| Compound | Symmetry | System | Theory | d_min(S-Ti) [angstrom] | Shortest distance from S to any Ti site of the undistorted host lattice [angstrom] |
|---|---|---|---|---|---|
| Ti | P63/mmc | interstitial S, most stable site, S next to 6 Ti | DFT-r2SCAN | 2.29 | 2.05 |